Calculated properties

According to r2SCAN+rVV10, BaCuCrTe3 (space group Cmcm) has a volume per atom of 27.3 Å3/atom.
According to r2SCAN, the Sc-In-Al compound Sc₈InAl₂ (space group Immm) has a volume per atom of 22.7 Å3/atom.
According to r2SCAN, La2Ge3Si (space group Imm2) has a volume per atom of 23.6 Å3/atom.
At the r2SCAN level, the Sc-Mg-Ga compound ScMg₂Ga₃ (space group P4/mmm) shows a volume per atom of 18.5 Å3/atom.